| Crystal | Symmetry | System | Functional | Perpendicular strain ε_⊥ along the (110) normal [%] |
|---|---|---|---|---|
| Sr2TiNbO6 | P4/mmm | -2.4% biaxial strain in the (110) plane | GGA-PBEsol | 1.861 |
| In2AlAs3 | I-4m2 | -1.2% biaxial strain in the (110) plane | GGA-PBE | 1.202 |
| SnNi2Nb8Si | P422 | (110) plane strained biaxially by +0.75% | GGA-PBEsol | -0.604 |
| ordered InP0.125As0.875 | I-42m | (110) plane strained biaxially by +1.5% | GGA-PBEsol | -1.071 |